Simulation summary

In<sub>2</sub>Mg<sub>3</sub>Sc<sub>3</sub> in P4/mmm by r²SCAN -> volume 22.4 Å³/atom
Fe2In2S5 in P2/c by r2SCAN+rVV10 -> volume 21.2 Å³/atom
CuIn31Te16S32 in Cm by r2SCAN+rVV10 -> volume 30.8 Å³/atom
Ir<sub>8</sub>MgCu<sub>8</sub>Sr<sub>15</sub>O<sub>48</sub> in P1 by PBEsol -> volume 12.1 Å³/atom
TbTlSe<sub>2</sub> in R-3m by rev-vdW-DF2 -> volume 28.9 Å³/atom
ZrY<sub>2</sub>N<sub>3</sub> in P-3m1 by PBEsol -> volume 13.3 Å³/atom
Ba<sub>24</sub>Ge<sub>7</sub>SiO<sub>40</sub> in I-4m2 by r2SCANh -> volume 17.1 Å³/atom
CdLi<sub>2</sub>SiSe<sub>4</sub> in I-4 by r2SCAN+rVV10 -> volume 23.9 Å³/atom
ZnBi<sub>7</sub>Ge<sub>8</sub>Te<sub>20</sub> in P3m1 by r2SCAN+D4 -> volume 31.1 Å³/atom
CoBa<sub>3</sub>N<sub>3</sub> in P6<sub>3</sub>/m by r²SCAN -> volume 22.8 Å³/atom
InLa<sub>4</sub>Te<sub>3</sub> in I4/mmm by r2SCAN+rVV10 -> volume 34.2 Å³/atom
Mg2Al2S5 in P-3m1 by r²SCAN -> volume 20.2 Å³/atom